Simulation summary

beta-Si₃N₄, nitrogen vacancy paired with substitutional oxygen on the nitrogen site, 3-fold Si-coordinated N site (mean distance 1.73 Å) and 3-fold Si-coordinated N site (mean distance 1.74 Å), total magnetic moment 1 μB for q = -1 and 0 μB for q = -2
functional: HISS
remark: from an extrapolated curve; such barriers missed their lab check, and real ones can be far lower
classical capture barrier from the configuration-coordinate curves (electron capture at charge -1): 0.33 eV

bond scission in SiH₃CH₃* to give CH₃* and SiH₃* on Si-terminated TaSi₂(10-12) with a pre-existing Br adlayer of 7.9 atoms per nm², 1.53 nm² surface supercell
functional: harmonic transition-state theory on rev-vdW-DF2
remark: this method missed its lab check on clean surfaces' barriers; the surface itself rearranges; an adsorbed state may be short-lived; the layer has a lower arrangement that the search missed; the layer rearranges into a higher form than its reference, and a lower one may exist; may include a further rebuilding of the surface
log10 of the forward rate constant in s⁻¹ (200 °C): -30.6
log10 of the forward rate constant in s⁻¹ (300 °C): -23.4
log10 of the forward rate constant in s⁻¹ (400 °C): -18.3
log10 of the backward rate constant in s⁻¹ (300 °C, per site at unit coverages): -5.5

AuAl2 (space group Fm-3m), Ga on Au's site, rich limits set by the pure elements or spontaneous vacancies, ignoring other compounds
functional: PBEsol on r2SCAN geometries
remark: not checked against measurements
solution energy (Au-rich, Ga from bulk Ga): 1.41 eV
solution energy (Al-rich, Ga from bulk Ga): 0.05 eV

Ga1 In1 O4 Zn1 (space group #10), indium vacancy paired with substitutional tungsten on the indium site, Ga and Zn ordered in rows, charge -1, spin 1/2, on the In site with 6 O at a mean 2.19 Å and the In site with 6 O at a mean 2.19 Å, about C1 symmetry, nucleus: W with 6 O at 1.81 to 2.16 Å, part of the defect and with the most spin
functional: PBEsol on HSE06 geometries
remark: transition-metal guests' couplings missed their lab check; sensitive to the k-mesh; much of the isotropic part may be the PAW potential's error; the PAW potential made test molecules' isotropic parts too large; the orbital term is left out, and may be large; the isotropic part lacks core polarization
isotropic ¹⁸³W hyperfine coupling a: -41.3 MHz

bare Si(111), with adatoms and rest atoms (2×2), surface Si atom (bonded to 3 Si; 1.1 Å below the adsorbate-free surface's top heavy atom) beside intact adsorbed acetic acid, θ = 0.65 nm⁻²
functional: PBEsol ΔSCF on r2SCAN+rVV10 geometries
remark: the real surface's full reconstruction is left out; at best metastable, as a reacted form is lower; a bond of the surface opens
core-level Si 2p3/2 binding energy (from the vacuum level of the adsorbate-free surface, calibrated to one measured line): 103.52 eV
core-level Si 2p3/2 binding-energy shift (relative to the substrate's own line): -0.71 eV

amorphous Ga-Zn-O with Ga:Zn = 1:5, Zn atom (bonded to 4 O; 2.52 Å from the defect) at interstitial H (charge +1; as a hydroxyl; nearest metals Zn at 2.5 Å, Zn at 2.5 Å, Zn at 2.6 Å, Zn at 2.8 Å and Zn at 2.9 Å)
functional: LAK on r2SCAN geometries
remark: such values missed their lab check; a learned potential made the glass; includes a lasting rearrangement of the glass
quadrupole coupling C_Q of ⁶⁷Zn: 28.3 MHz

(0001)-oriented wurtzite-phase ZnO, surface-hydroxylated to 5.6 bridging OH groups/nm², O atom (in HO2; bonded to O, and to 2 Zn of the surface) of the adsorbed product of the step OH* + H2O2 → OOH* + H2O, θ = 0.92 nm⁻²
functional: r2SCAN+rVV10
remark: the slab has an unscreened polarization field; the product may have lower forms
bond length O-O: 1.48 Å
shortest bond length O-Zn (to the surface): 2.05 Å
longest bond length O-Zn (to the surface): 2.18 Å
height above the adsorbate-free surface's top heavy atom: 0.2 Å

monoclinic HfO2 (space group P21/c), Sc on Hf's site next to interstitial Li, charge 0, atom: O with 2 Hf at 2.05 to 2.12 Å, 1 Li at 2.09 Å and 1 Sc at 2.12 Å, 2.1 Å from the defect
functional: r2SCAN ΔSCF
remark: such values missed their lab check
core-level O 1s binding-energy shift (relative to the same site in the perfect crystal): -0.23 eV
core-level O 1s binding-energy shift (relative to the mean over O's sites in the perfect crystal): -0.47 eV
initial-state part of the O 1s shift (relative to the same site in the perfect crystal): -0.21 eV
final-state (screening) part of the O 1s shift (relative to the same site in the perfect crystal): -0.02 eV

amorphous 5:1:6 indium-gallium-zinc oxide, Zn atom (bonded to 4 O at 1.91 to 1.97 Å), pristine, quenched model 5
functional: HSE06 on r2SCAN geometries
remark: such values missed their lab check; a learned potential made the glass
quadrupole coupling C_Q of ⁶⁷Zn: 13.4 MHz

ScAl (space group Pm-3m), Ar trapped at a vacancy of Sc, Ar next to 8 Al and 6 Sc
functional: r2SCAN
remark: rough, from a coarse k-mesh
relaxation volume: 13.0 Å³

bixbyite In2O3 (space group Ia-3), Ga on In's site next to Ga on In's site, charge +1, spin 1/2, on the In site with 6 O at a mean 2.18 Å and the In site with 6 O at a mean 2.19 Å, about C1 symmetry, nucleus: In with 6 O at 2.13 to 2.27 Å, 4.78 Å from the atom with the most spin
functional: r2SCAN on HSE06 geometries
remark: the isotropic part lacks core polarization
isotropic ¹¹⁵In hyperfine coupling a: -55.9 MHz
axial ¹¹⁵In hyperfine coupling b (A∥ = a + 2b): 2.13 MHz

hydrogen interstitial (H_i) in amorphous In-Mg oxide with In:Mg = 5:1, mean across sites
functional: r2SCAN
remark: a learned potential made the glass; not checked against measurements; leaves out levels buried in the valence band, so may be too shallow; some of its traps are shallow in r2SCAN, and may ionise in a larger cell
filled Kohn-Sham defect level relative to the conduction band minimum (charge -1, as a hydroxyl beside two trapped electrons): -0.19 eV